First-principles data

- InGaN2 (space group Pmc21), for T = 600 K: r2SCAN κ_L 31 W/m·K, lattice contribution to thermal conductivity in the isotopically pure limit 32 W/m·K, lattice thermal conductivity at a grain size of 100 nm 15 W/m·K, thermal diffusivity due to phonons 11 mm²/s, volumetric heat capacity at constant volume 2.85 MJ/(m³ K), heat-capacity-weighted anharmonic linewidth (% of frequency) 0.70
- Be2Ge2AsP3 (space group C2): r2SCAN (remark: signs depend on the cell's orientation) linear EO (Pockels) coefficient r12 -0.87 pm/V, linear EO (Pockels) coefficient r61 -0.83 pm/V, linear EO (Pockels) coefficient r41 0.83 pm/V, linear EO (Pockels) coefficient r43 0.75 pm/V, linear EO (Pockels) coefficient r52 0.74 pm/V, linear EO (Pockels) coefficient r32 0.71 pm/V
- CuCrF5 (space group C2/c): r²SCAN+U and HSE06 ε_s 7
- anti-NiAs-type rhodium monoboride: r²SCAN with spin–orbit coupling (remark: The undoped crystal's own electrons and holes change the coefficient by 10 μV/K or more up to 10²¹ per cm³ at 300 K, up to 10²¹ at 600 K and up to 10²¹ at 900 K, and the second set's often at heavier doping and lower temperature too. Those values hang on the overlap, and on giving electrons and holes the same relaxation time. r2SCAN can close a real gap. HSE06 gives these bands no gap) conductivity-to-relaxation-time ratio (undoped, a direction, 300 K) 430 ×10¹⁸ per Ω m s, conductivity-to-relaxation-time ratio (undoped, a direction, 600 K) 430 ×10¹⁸ per Ω m s, conductivity-to-relaxation-time ratio (undoped, a direction, 900 K) 430 ×10¹⁸ per Ω m s, intrinsic c-axis conductivity per unit relaxation time (σ_c/τ) at room temperature 560 ×10¹⁸ per Ω m s, intrinsic c-axis conductivity per unit relaxation time (σ_c/τ) at T = 600 K 560 ×10¹⁸ per Ω m s, intrinsic c-axis conductivity per unit relaxation time (σ_c/τ) at T = 900 K 560 ×10¹⁸ per Ω m s